First-principles data

## monoclinic HfO2 [P21/c], Ti on Hf's site next to interstitial N, charge +1, C1 symmetry
r²SCAN results
average N–O bond length over 2 bonds to the defect N: 1.453 Å
net integrated spin magnetization: 0 μ_B

## InGaZnO4 [P2/m], N on O's site next to a vacancy of In, Ga and Zn ordered in rows, charge +4, C1 symmetry
RPBE at r²SCAN's lattice results
remark: the structure may be metastable in r2SCAN
average N–O bond length over 2 bonds to the defect N: 1.244 Å

## HZO (HfZrO4) [Pc], N(O), polar orthorhombic phase, Hf and Zr in alternate (001) planes, charge +3, at a 3-fold site of O, C1 symmetry
RPBE at r²SCAN's lattice results
remark: the structure may be metastable in r2SCAN
average N–O bond length over 2 bonds to the defect N: 1.460 Å

## monoclinic ZrO2 [P21/c], N on O's site next to Si on Zr's site, charge +3, at a 3-fold site of O, C1 symmetry
RPBE at r²SCAN's lattice results
average N–O bond length over 2 bonds to the defect N: 1.439 Å
average Si–O bond length over 3 bonds to the defect Si: 1.754 Å

## rocksalt magnesium oxide, N(O)-Na(Mg) pair, charge +3, C1 symmetry
RPBE at r²SCAN's lattice results
average N–O bond length over 2 bonds to the defect N: 1.417 Å